Calculated properties

## bare Cu(111), reaction [C2H3O2]* + Hf(NO3)4 → NO3* + [C2H3O2]Hf(NO3)3* at a full inhibitor layer of acetic acid (bound by AcOH → C2H3O2* + ½ H2; 6.7 per nm²), less one molecule per cell,, 1.48 nm² cell
rev-vdW-DF2//r2SCAN+rVV10 results
remark: not checked against measurements; from a constrained structure, not a true saddle; the top may be a constrained point on the way into the layer
apparent activation energy relative to the separated reactants: -0.35 eV